Computed values

We ran r2SCAN on Sc2Cu3Ga [Fmmm] and found that its scandium 3d density of states at the Fermi energy per eV per scandium atom is 0.86, its copper 3d density of states at the Fermi energy per eV per copper atom is 0.10, its gallium 4s density of states at the Fermi energy per eV per gallium atom is 0.031 and its gallium 4p density of states at the Fermi energy per eV per gallium atom is 0.65. We ran r2SCAN on AuCu3-type UGe3 [Pm-3m] and found that its uranium 6d density of states at the Fermi energy per eV per uranium atom is 0.25, its uranium 5f density of states at the Fermi energy per eV per uranium atom is 1.87, its germanium 4s density of states at the Fermi energy per eV per germanium atom is 0.046 and its germanium 4p density of states at the Fermi energy per eV per germanium atom is 0.24. When orthorhombic RuB2 is calculated with r2SCAN, the ruthenium 4d density of states at the Fermi energy per eV per ruthenium atom is 0.34 and the boron 2p density of states at the Fermi energy per eV per boron atom is 0.091. We ran r2SCAN on Mo6SbS8 [R-3] and found that its molybdenum 4d density of states at the Fermi energy per eV per molybdenum atom is 0.78, its antimony 5s density of states at the Fermi energy per eV per antimony atom is 0.014, its antimony 5p density of states at the Fermi energy per eV per antimony atom is 0.21 and its sulfur 3p density of states at the Fermi energy per eV per sulfur atom is 0.20.